## CH2 adsorbed on bare Cu(111), coverage 1.14 per nm², intact
RPBE results
remark: the same calculation in r2SCAN+rVV10 missed its lab check
adsorbate binding energy E_b (more negative = stronger binding): -2.77 eV

## HfCl4 adsorbed on 4H-SiC(0001) with monolayer OH termination of the top Si atoms, coverage 1.02 per nm², intact
HSE06-D3//r2SCAN+rVV10 results
remark: not checked against measurements; an idealized termination
adsorbate binding energy E_b (more negative = stronger binding): -0.54 eV